Calculated properties

Calculations on the reaction cyclo[CH(O)CH2CH2CHCHCH]* → cyclo[CCH(O)CH2CH2CHCH]* + H* on Ru(10-11) with harmonic transition-state theory on optB88-vdW//rev-vdW-DF2 (remark: the same calculation in rev-vdW-DF2 missed its lab check on barriers) yield a log10 of the rate constant of the forward reaction in s⁻¹ at 200 °C of 10.5, a log10 of the rate constant of the forward reaction in s⁻¹ at 300 °C of 11.0, a log10 of the rate constant of the forward reaction in s⁻¹ at 400 °C of 11.3 and a common logarithm of the rate constant of the back reaction in s⁻¹ per site, at 300 °C and unit coverages of 8.0. Calculations on cyclo[C(CH₂)CHCHCHCHCH]_ad + O_ad → cyclo[C(CH)CHCHCHCHCH]_ad + OH_ad on the (110) surface of Mo with harmonic transition-state theory on r²SCAN+rVV10//rev-vdW-DF2 (remark: the same calculation in rev-vdW-DF2 missed its lab check on barriers) yield a log10(kf/s⁻¹) at 200 °C, per site at unit coverages of -2.8, a log10(kf/s⁻¹) at 300 °C, per site at unit coverages of -0.1, a log10(kf/s⁻¹) at 400 °C, per site at unit coverages of 1.8 and a common logarithm of the rate constant of the back reaction in s⁻¹ per site, at 300 °C and unit coverages of 8.9.